DFT results

* B1 thorium monocarbide, substitutional phosphorus on the carbon site (P_C), 1 out of 16: DFT (PBEsol) substitutional energy -2.0 eV
* Rh5Pt7 [C2/m], Pd substituting for Pt (next to 6 Pt and 6 Rh), 1 in 21: r²SCAN+SOC (remark: doubtful: it includes the strain energy of another functional's geometry) substitutional energy 0.1 eV
* ordered Si0.5Ge0.125Sn0.375 [Pmm2], substitutional gallium on the silicon site (Ga_Si) (site 3 of 3), 1 out of 16: DFT (PBEsol) substitutional energy -0.1 eV
* Nb2Ni [I4/mcm], Zr substituting for Nb, 1 in 16: hybrid DFT (HSE06) substitutional energy -0.1 eV
* Rh6B2Sn3Bi2 [P-62m], substitutional silver on the rhodium site (Ag_Rh), 1 out of 12: PET-OMat-S (machine-learned potential) substitutional energy 1.5 eV
* BaPd4Bi2 [P42/mnm], substitutional cadmium on the bismuth site (Cd_Bi), 1 out of 8: DFT (PBEsol) substitutional energy 0.3 eV
* scheelite-type lanthanum arsenate, substitutional germanium on the arsenic site (Ge_As), 1 out of 4: DFT (r2SCAN) substitutional energy 1.4 eV
* Sc4Rh2PtGa [R-3m], substitutional aluminum on the gallium site (Al_Ga), 1 out of 4: r²SCAN+SOC (remark: doubtful: it includes the strain energy of another functional's geometry) substitutional energy 0.4 eV
* La2Ir4GeAs3 [P-4m2], Sn substituting for Ge, 1 in 4: optB88-vdW (remark: doubtful: it includes the strain energy of another functional's geometry) substitutional energy 0.8 eV
* La2FeSnO6 [R-3], substitutional zirconium on the lanthanum site (Zr_La), 1 out of 6: BEEF-vdW (remark: not the ground state; doubtful: it includes the strain energy of another functional's geometry) substitutional energy 1.0 eV
* Ni3C [P6322], Cu substituting for Ni, 1 in 18: DFT-LDA (remark: doubtful: it includes the strain energy of another functional's geometry) substitutional energy 0.6 eV
* CaPdAlSi2 [I-4m2], substitutional arsenic on the silicon site (As_Si), 1 out of 18: PET-MAD-S 1.6 (machine-learned potential) substitutional energy -0.1 eV